BH2OH on Mo(110)
functional: rev-vdW-DF2
nearest surface Mo distance from adsorbate B: 2.31 Å
nearest surface Mo distance from adsorbate H: 1.94 Å
nearest surface Mo distance from adsorbate O: 2.27 Å
longest boron-hydrogen bond length in the adsorbate: 1.30 Å
length of the B–O bond in the adsorbed state: 1.46 Å
length of the O–H bond in the adsorbed state: 0.98 Å